We ran transition-state theory on HSE06-D3(BJ)//r2SCAN+rVV10 on the reaction MoO2Cl2 → MoO2Cl* + Cl* at a full inhibitor layer of (dimethylamino)trimethylsilane (bound by SiMe3(NMe2) + F* → C2H6N* + SiC3H9F; 2.5 per nm²), less one molecule per cell, on amorphous HfO₂ surface with 6.7 F atoms per nm² (at a gas pressure of 10 Pa, in a 1.19 nm² simulation cell) (remark: not checked against measurements; one patch of a glass that a learned potential made; the product can fall back, so it assumes a further step that takes 1 s; the slab has a lower form; with estimated vibrations) and found that its lg(r_net / s⁻¹) per site, competing pathways excluded, T = 250 °C is -3.0, its lg(r_net / s⁻¹) per site, competing pathways excluded, T = 400 °C is -5.1 and its lg(r_net / s⁻¹) per site, competing pathways excluded, T = 550 °C is -6.6.
When the reaction Si-H* + Ru(PhEt)(Et-chd) → Si-Ru(PhEt)(Et-chd·H)* (Ru(PhEt)(Et-chd) = (1-ethyl-1,4-cyclohexadiene)(ethylbenzene)ruthenium) on α-cristobalite SiO₂(101) with a surface Si-H density of 4.9 nm⁻² (at a gas pressure of 10 Pa, in a 1.63 nm² simulation cell) is calculated with transition-state theory on optB88-vdW//r2SCAN+rVV10 (remark: r2SCAN+rVV10 missed its lab check on sticking probabilities; a lower path may exist; the product can fall back, so it assumes a further step that takes 1 s; with estimated vibrations), the lg(r_net / s⁻¹) per site, competing pathways excluded, T = 150 °C is -9.5, the lg(r_net / s⁻¹) per site, competing pathways excluded, T = 250 °C is -8.1, the lg(r_net / s⁻¹) per site, competing pathways excluded, T = 350 °C is -8.8 and the lg(r_net / s⁻¹) per site, competing pathways excluded, T = 450 °C is -9.4.
When the reaction Ru(EtCp)(NC4H4) → C11H12NRu* + H* (by C-H scission, on the surface's metal atoms; Ru(EtCp)(NC4H4) = (ethylcyclopentadienyl)(pyrrolyl)ruthenium) at a full inhibitor layer of butanethiol (bound by BuSH → C4H9S* + ½ H2; 5.6 per nm²), less one molecule per cell, on bare (100) face of TiN (at a gas pressure of 10 Pa, in a 1.78 nm² simulation cell) is calculated with transition-state theory on rev-vdW-DF2//r2SCAN+rVV10 (remark: not checked against measurements; from a constrained structure, not a true saddle; the final products' energy is unknown; the reference layer relaxed to a lower form; with estimated vibrations), the lg(r_net / s⁻¹) per site, competing pathways excluded, T = 150 °C is -49.2, the lg(r_net / s⁻¹) per site, competing pathways excluded, T = 250 °C is -40.0 and the lg(r_net / s⁻¹) per site, competing pathways excluded, T = 350 °C is -33.7.